Computed values

## a shorted capacitor of polar (Pca21) Hf0.5Zr0.5O2 (001) between Cu(111) electrodes, 8 cation planes thick, ordered alloy, fcc Cu strained to fit the film, abrupt single-domain model, polarization counted from cubic fluorite, polarized from bottom to top, with one O moved from the film's outermost layer into the electrode at the top interface, one per 79 Å², neutral cell, planes counted from the interface that the polarization points away from
r2SCAN+rVV10 results
remark: not checked against measurements
plane-resolved DOS at E = EF in cation plane no. 7: 0.0055 per eV per cation
plane-resolved DOS at E = EF in cation plane no. 8: 0.11 per eV per cation

## (0001)-oriented wurtzite Al0.67Sc0.33N between shorted (111)-oriented aluminum electrodes, 8 cation planes thick, ordered alloy with zigzag chains of the rarer cation, fcc Al strained to fit the film, abrupt single-domain model, polarized from bottom to top, with one N vacancy in the layer of cation plane 3 from the bottom, one per 55 Å², neutral cell, planes counted from the interface that the polarization points away from
r2SCAN+rVV10 results
remark: not checked against measurements; an electrode reconstructed
plane-resolved DOS at E = EF in cation plane no. 7: 0.0082 per eV per cation
plane-resolved DOS at E = EF in cation plane no. 8: 0.056 per eV per cation

## Ag(001)/P4mm-KNbO3(001)/Ag(001) junction in short circuit, 17 cation planes thick, ending in NbO2, fcc Ag strained to fit the film, started as one domain, polarity named as it started, planes counted from the interface that the polarization points away from
r2SCAN+rVV10 results
remark: not checked against measurements; the film split into two opposed domains, so its polarization and field are only means
plane-resolved DOS at E = EF in cation plane no. 7: 0.55 per eV per cation
plane-resolved DOS at E = EF in cation plane no. 8: 0.0091 per eV per cation
plane-resolved DOS at E = EF in cation plane no. 9: 0.88 per eV per cation
plane-resolved DOS at E = EF in cation plane no. 10: 0.013 per eV per cation
plane-resolved DOS at E = EF in cation plane no. 11: 0.99 per eV per cation
plane-resolved DOS at E = EF in cation plane no. 12: 0.011 per eV per cation

## BaTiO3(001) thin-film capacitor (polar tetragonal P4mm phase) with O-terminated IrO2(110) electrodes at zero bias (short circuit), 11 cation planes thick, ending in BaO, rutile IrO2 strained to fit the film, single domain, polarity named as it started, planes counted from the interface that the polarization points away from
r2SCAN+rVV10 results
remark: not checked against measurements; the film didn't stay uniform, so its phase and any polarization are only the starting ones; an interface reacted
plane-resolved DOS at E = EF in cation plane no. 7: 2e-06 per eV per cation
plane-resolved DOS at E = EF in cation plane no. 8: 0.00017 per eV per cation
plane-resolved DOS at E = EF in cation plane no. 9: 0.00015 per eV per cation
plane-resolved DOS at E = EF in cation plane no. 10: 0.0035 per eV per cation
plane-resolved DOS at E = EF in cation plane no. 11: 0.019 per eV per cation

## orthorhombic (Pca2_1) Hf0.5Zr0.5O2(001) ferroelectric capacitor with Ti-terminated TiN(111) electrodes at zero bias, 8 cation planes thick, ordered alloy, rock-salt TiN strained to fit the film, abrupt single-domain model, polarization counted from cubic fluorite, with 1/2 O added and 1/2 H added for each outermost cation at its top interface, polarized away from the top interface, planes counted from the interface that the polarization points away from
r2SCAN+rVV10 results
remark: not checked against measurements; the film became distorted at an interface
plane-resolved DOS at E = EF in cation plane no. 7: 0.069 per eV per cation
plane-resolved DOS at E = EF in cation plane no. 8: 0.35 per eV per cation